{"formula": "amorphous In-Zn oxide (In:Zn = 5:1)", "case": "In atom (bonded to 6 O; 3.73 Å from the defect) at interstitial H (charge -1; as H on metal; nearest metals In at 1.8 Å, In at 1.9 Å, In at 2.1 Å, Zn at 3.1 Å and In at 3.4 Å)", "xc": "r2SCAN meta-GGA", "remark": "not checked against measurements; a learned potential made the glass; the structure isn't a minimum in HSE06; usually not the lowest form at this charge; without the cell's charged background, about 0.2 eV higher per unit of positive charge; with the core hole its sign may differ", "initial-state ΔBE(In 1s) vs. the In mean in the defect-free film [eV]": 0.16, "initial-state indium 1s core-electron binding energy minus that of the same atom without the defect [eV]": 0.01}
{"formula": "amorphous In-Ga oxide (In:Ga = 1:1)", "case": "In atom (bonded to 5 O; 2.55 Å from the defect) at interstitial H (charge +1; as a hydroxyl; nearest metals Ga at 2.4 Å, Ga at 2.5 Å, In at 2.6 Å, In at 2.6 Å and In at 2.7 Å)", "xc": "r2SCAN meta-GGA", "remark": "not checked against measurements; a learned potential made the glass; without the cell's charged background, about 0.2 eV higher per unit of positive charge; with the core hole its sign may differ", "initial-state ΔBE(In 1s) vs. the In mean in the defect-free film [eV]": -0.11, "initial-state indium 1s core-electron binding energy minus that of the same atom without the defect [eV]": 0.23}
{"formula": "amorphous ternary oxide containing indium and zinc in a mole ratio of 2 to 1", "case": "In atom (bonded to 5 O and 1 H; to 5 O without the defect; 2.22 Å from the defect) at interstitial H (charge -1; as H on metal; nearest metals In at 1.9 Å, In at 2.0 Å, In at 2.2 Å, In at 3.0 Å and Zn at 3.3 Å)", "xc": "r2SCAN meta-GGA", "remark": "not checked against measurements; a learned potential made the glass; usually not the lowest form at this charge; includes a lasting rearrangement of the glass; without the cell's charged background, about 0.2 eV higher per unit of positive charge; with the core hole its sign may differ", "initial-state ΔBE(In 1s) vs. the In mean in the defect-free film [eV]": -0.16, "initial-state indium 1s core-electron binding energy minus that of the same atom without the defect [eV]": -0.18}
{"formula": "amorphous ternary oxide containing indium and gallium in a mole ratio of 3 to 1", "case": "In atom (bonded to 5 O; to 6 O without the defect; 2.59 Å from the defect) at an O vacancy with one H 3.6 Å away (charge -1; as H on metal; the missing O was bonded to 3 In and 1 Ga; the metals nearest to the vacant site are Ga at 1.3 Å, In at 1.7 Å, In at 2.6 Å, In at 2.6 Å and In at 3.7 Å)", "xc": "r2SCAN meta-GGA", "remark": "not checked against measurements; a learned potential made the glass; metals trap two of the electrons, and in HSE06 such forms are almost never as stable as charge +1; without the cell's charged background, about 0.2 eV higher per unit of positive charge; with the core hole its sign may differ", "initial-state ΔBE(In 1s) vs. the In mean in the defect-free film [eV]": 0.15, "initial-state indium 1s core-electron binding energy minus that of the same atom without the defect [eV]": 0.07}
{"formula": "amorphous ternary oxide containing indium and zinc in a mole ratio of 1 to 2", "case": "In atom (bonded to 4 O and 1 H; to 5 O without the defect; 2.03 Å from the defect) at an O vacancy holding two H (charge +2; as one H on metal and a hydroxyl; the missing O was bonded to 2 In and 1 Zn; nearest metals Zn at 1.9 Å, In at 2.0 Å, In at 2.0 Å, In at 3.2 Å and Zn at 3.9 Å)", "xc": "r2SCAN meta-GGA", "remark": "not checked against measurements; a learned potential made the glass; without the cell's charged background, about 0.2 eV higher per unit of positive charge; with the core hole its sign may differ", "initial-state ΔBE(In 1s) vs. the In mean in the defect-free film [eV]": 0.76, "initial-state indium 1s core-electron binding energy minus that of the same atom without the defect [eV]": 0.74}
{"formula": "amorphous In-Ga oxide (In:Ga = 2:1)", "case": "In atom (bonded to 6 O; 3.23 Å from the defect) at interstitial H (charge -1; as a hydroxyl; nearest metals Ga at 2.6 Å, In at 2.7 Å, In at 2.7 Å, In at 2.8 Å and Ga at 3.0 Å)", "xc": "r2SCAN meta-GGA", "remark": "not checked against measurements; a learned potential made the glass; it may ionize in a larger cell; metals trap two of the electrons, and in HSE06 such forms are almost never as stable as charge +1; without the cell's charged background, about 0.2 eV higher per unit of positive charge; with the core hole its sign may differ", "initial-state ΔBE(In 1s) vs. the In mean in the defect-free film [eV]": 0.11, "initial-state indium 1s core-electron binding energy minus that of the same atom without the defect [eV]": -0.09}